Calculated properties

Q: What does r2SCAN meta-GGA give for Si_N at the (0001) I2 stacking fault in gallium mononitride [P6$_{3}$mc] (net charge -1 e) (remark: not checked against measurements)?
A: The dopant segregation energy at the site closest to the fault plane, taken from the side of the polar fault with the lower dopant energy, negative values meaning segregation is favored is -0.036 eV and the dopant segregation energy at the most favorable site near the fault, taken from the side of the polar fault with the lower dopant energy, negative values meaning segregation is favored is -0.063 eV.

Task: estimate the HSE06 on r²SCAN geometries (VASP) result for Cd on Ga's site at the intrinsic stacking fault on (111) in GaAs [F-43m] (charge -1) (remark: not checked against measurements; uncertain by about 0.005 eV from the potential step across the fault).
Answer: dopant segregation energy at the site closest to the fault plane, taken from the side of the polar fault with the lower dopant energy, negative values meaning segregation is favored -0.034 eV

Task: estimate the r2SCAN meta-GGA result for Pd substituting for Sc at the (111) superlattice intrinsic stacking fault (SISF) in scandium trialuminide [Pm$\bar{3}$m] (fault vector 1/3[$\bar{1}$$\bar{1}$2]) (remark: not checked against measurements; the reference site may not be converged; a lower structure may be missing).
Answer: segregation energy at the site closest to the fault plane (negative = bound) -0.385 eV and change in fault energy per 1% of sites, estimated for a dilute random solid solution -7.9 mJ/m²

Task: estimate the PBEsol on r²SCAN geometries result for Li_Hf at the (0001) I2 stacking fault in hafnium metal [P6$_{3}$/mmc] (remark: not checked against measurements).
Answer: segregation energy at the site closest to the fault plane (negative = bound) -0.052 eV

Q: What does PBEsol on r²SCAN geometries give for Sn replacing N at the I$_{1}$ fault, (0001) plane, in indium mononitride [P6$_{3}$mc] (net charge -1 e) (remark: not checked against measurements)?
A: The dopant segregation energy at the site closest to the fault plane, taken from the side of the polar fault with the lower dopant energy, negative values meaning segregation is favored is -0.084 eV.

Q: What does PBEsol on rescaled r²SCAN geometries (VASP) give for Bi on Si's site at the single Shockley stacking fault (3,1) on (0001) in SiC [P63mc] (4H polytype, Zhdanov numbers counted towards the Si face, charge +1) (remark: not checked against measurements; uncertain by about 0.005 eV from the potential step across the fault)?
A: The segregation energy (on the site nearest the fault plane, negative if bound, from the bulk's hexagonal site, from the side of the polar fault on which the guest's energy is lower) is 0.072 eV and the segregation energy (on the lowest site near the fault, negative if bound, from the bulk's hexagonal site, from the side of the polar fault on which the guest's energy is lower) is 0.074 eV.

Task: estimate the PBEsol on rescaled r²SCAN geometries (VASP) result for P vacancy at the (111) intrinsic stacking fault in aluminum monophosphide [F$\bar{4}$3m] (net charge +1 e) (remark: not checked against measurements; uncertain by about 0.005 eV from the potential step across the fault).
Answer: dopant segregation energy at the site closest to the fault plane, taken from the side of the polar fault with the lower dopant energy, negative values meaning segregation is favored 0.026 eV and dopant segregation energy at the most favorable site near the fault, taken from the side of the polar fault with the lower dopant energy, negative values meaning segregation is favored 0.018 eV

Q: What does r2SCAN meta-GGA give for Hf_Zr at the (0001) I2 stacking fault in zirconium [P6$_{3}$/mmc] (remark: not checked against measurements)?
A: The segregation energy at the site closest to the fault plane (negative = bound) is 0.008 eV and the segregation energy at the lowest-energy site near the fault (negative = bound) is 0.002 eV.

Q: What does RPBE on rescaled r²SCAN geometries (VASP) give for Al-site Y at the (111) ISF in aluminium [Fm$\bar{3}$m] (remark: not checked against measurements)?
A: The segregation energy at the site closest to the fault plane (negative = bound) is -0.249 eV.

Task: estimate the r2SCAN meta-GGA result for Tl on Al's site at the I2 stacking fault on (0001) in AlN [P63mc] (charge 0) (remark: not checked against measurements).
Answer: segregation energy at the site closest to the fault plane (negative = bound) -0.320 eV and change in fault energy per 1% of sites, estimated for a dilute random solid solution -6.7 mJ/m²

Q: What does PBEsol on r²SCAN geometries give for interstitial copper at a prismatic stacking fault lying in the (11$\bar{2}$0) plane of zinc monoxide [P6$_{3}$mc] (R = 1/2[1$\bar{1}$01], q = +1) (remark: not checked against measurements)?
A: The minimum segregation energy over the fault sites (E$_{seg}$ < 0 when bound) is -1.439 eV.

Task: estimate the r2SCAN meta-GGA result for Cr_Al at the (112) APB in nickel monoaluminide [Pm$\bar{3}$m] (fault vector 1/2[11$\bar{1}$]) (remark: not checked against measurements; this method probably overstates the magnetism).
Answer: segregation energy at the site closest to the fault plane (negative = bound) -0.307 eV

Task: estimate the r²SCAN (VASP) result for P-site Si at the (111) ISF in indium monophosphide [F$\bar{4}$3m] (net charge -1 e) (remark: not checked against measurements; uncertain by about 0.005 eV from the potential step across the fault).
Answer: dopant segregation energy at the site closest to the fault plane, taken from the side of the polar fault with the lower dopant energy, negative values meaning segregation is favored 0.029 eV and dopant segregation energy at the most favorable site near the fault, taken from the side of the polar fault with the lower dopant energy, negative values meaning segregation is favored 0.007 eV

Q: What does r2SCAN meta-GGA give for cobalt on an iridium site at a coherent twin boundary (CTB) on (111) in iridium [Fm$\bar{3}$m] (remark: not checked against measurements)?
A: The segregation energy at the site closest to the fault plane (negative = bound) is -0.087 eV.

Q: What does r²SCAN+rVV10 on rescaled rev-vdW-DF2 geometries give for Co/Si-terminated CoSi(100) with one Si atom 0.6 Å below the surface replaced by C (C displaced from the lattice site after relaxation) (remark: the same calculation in rev-vdW-DF2 missed its lab check on pure metals; the slab may have a lower magnetic state)?
A: The energy of the impurity at this site relative to the same kind of site 4.4 Å deep (negative means more stable here) is -0.92 eV.

Task: estimate the r2SCAN meta-GGA result for zirconium on a tantalum site at a coherent twin boundary (CTB) on (112) in elemental tantalum [Im$\bar{3}$m] (with an in-plane translation away from the ideal structure) (remark: not checked against measurements).
Answer: segregation energy at the site closest to the fault plane (negative = bound) -0.123 eV

Q: What does rev-vdW-DF2 give for Si/Ti-terminated Ti$_{5}$Si$_{3}$(0001) with one Ti atom 0.2 Å below the surface replaced by Cl (Cl displaced from the lattice site after relaxation) (remark: this method missed its lab check on pure metals; reference state: not fully relaxed)?
A: The energy of the impurity at this site relative to the same kind of site 5.1 Å deep (negative means more stable here) is -2.42 eV.

Q: What does r2SCAN meta-GGA give for cobalt on the copper sublattice at the γ$_{us}$ configuration for (110) slip by 1/2[1$\bar{1}$0] in copper [Fm$\bar{3}$m] (remark: not checked against measurements)?
A: The segregation energy at the site closest to the fault plane (negative = bound) is 0.076 eV and the segregation energy at the lowest-energy site near the fault (negative = bound) is 0.005 eV.

Task: estimate the r2SCAN meta-GGA result for Rh_Ti at the (0001) I2 stacking fault in titanium [P6$_{3}$/mmc] (remark: not checked against measurements; this method probably overstates the magnetism).
Answer: segregation energy at the site closest to the fault plane (negative = bound) -0.112 eV and segregation energy at the lowest-energy site near the fault (negative = bound) -0.205 eV

Q: What does r2SCAN meta-GGA give for Ga on In's site at the antiphase boundary on (110) in InAs [F-43m] (after sliding sideways from the ideal structure, charge 0) (remark: not checked against measurements; the reference site may not be converged)?
A: The segregation energy at the site closest to the fault plane (negative = bound) is -0.065 eV.

Task: estimate the PBEsol on rescaled r²SCAN geometries (VASP) result for P substituting for Ge at an extrinsic stacking fault (ESF) on (111) in germanium [Fd$\bar{3}$m] (net charge +1 e) (remark: not checked against measurements).
Answer: segregation energy at the site closest to the fault plane (negative = bound) -0.019 eV and segregation energy at the lowest-energy site near the fault (negative = bound) -0.023 eV

Q: What does PBEsol on r²SCAN geometries give for Sc on Ga's site at the intrinsic stacking fault on (111) in GaSb [F-43m] (charge 0) (remark: not checked against measurements)?
A: The segregation energy at the site closest to the fault plane (negative = bound) is -0.127 eV.

Q: What does HSE06 on r²SCAN geometries (VASP) give for Ga-site Zr at the (111) ISF in gallium monophosphide [F$\bar{4}$3m] (net charge +1 e) (remark: not checked against measurements; uncertain by about 0.005 eV from the potential step across the fault)?
A: The dopant segregation energy at the site closest to the fault plane, taken from the side of the polar fault with the lower dopant energy, negative values meaning segregation is favored is -0.138 eV.

Task: estimate the PBEsol on r²SCAN geometries result for Ir on Ru's site at the I1 stacking fault on (0001) in Ru [P63/mmc] (remark: not checked against measurements).
Answer: segregation energy at the site closest to the fault plane (negative = bound) -0.079 eV

Task: estimate the r²SCAN+rVV10 on rescaled rev-vdW-DF2 geometries result for Ti in place of one Ni atom in the top plane of the Ni-terminated δ-Ni2Si(100) surface (axes b < a < c) (remark: the same calculation in rev-vdW-DF2 missed its lab check on pure metals).
Answer: energy of the impurity at this site relative to the same kind of site 4.4 Å deep (negative means more stable here) -0.28 eV

Q: What does PBEsol on r²SCAN geometries give for Na in an interstitial site at the coherent twin boundary with (111) twin plane in boron monoarsenide [F$\bar{4}$3m] (rotational twin, defect charge q = +1) (remark: not checked against measurements)?
A: The minimum segregation energy over sites in the planar fault, for the side of the polar fault on which the defect has the lower energy, negative if bound to the fault is -0.679 eV.

Task: estimate the RPBE on r²SCAN geometries result for tantalum on the niobium sublattice at the γ$_{us}$ configuration for (110) slip by 1/2[1$\bar{1}$1] in columbium [Im$\bar{3}$m] (remark: not checked against measurements).
Answer: segregation energy at the site closest to the fault plane (negative = bound) 0.017 eV and segregation energy at the lowest-energy site near the fault (negative = bound) -0.005 eV

Q: What does HSE06 on r²SCAN geometries (VASP) give for Tl substituting for Si at the I3-type (T2) stacking fault on the (0001) plane of elemental silicon [P6$_{3}$/mmc] (net charge -1 e) (remark: not checked against measurements)?
A: The segregation energy at the site closest to the fault plane (negative = bound) is 0.015 eV.

Task: estimate the rev-vdW-DF2 result for B in place of one Ti atom 0.6 Å below the Si/Ti-terminated C54-TiSi2(131) surface (axes a < b < c, B relaxes off the site) (remark: this method missed its lab check on pure metals; metastable, as a structure with a displaced host atom lies over 1 eV lower; reference state: metastable, as the impurity lies lower away from the site).
Answer: energy of the impurity at this site relative to the same kind of site 4.6 Å deep (negative means more stable here) -1.01 eV

Task: estimate the r2SCAN meta-GGA result for I on Te's site at the coherent twin boundary on (111) in ZnTe [F-43m] (a rotation twin, charge +1) (remark: not checked against measurements).
Answer: dopant segregation energy at the site closest to the fault plane, taken from the side of the polar fault with the lower dopant energy, negative values meaning segregation is favored -0.013 eV

Task: estimate the rev-vdW-DF2 result for Cu_Si in tetragonal MoSi$_{2}$(110) (Mo/Si termination, site depth 2.3 Å) (remark: this method missed its lab check on pure metals; reference state: run without spin, though it may be magnetic).
Answer: energy of the impurity at this site relative to the same kind of site 4.5 Å deep (negative means more stable here) 0.01 eV

Q: What does PBEsol on r²SCAN geometries give for Rh-site Al at the (111) ISF in elemental rhodium [Fm$\bar{3}$m] (remark: not checked against measurements)?
A: The segregation energy at the site closest to the fault plane (negative = bound) is -0.154 eV.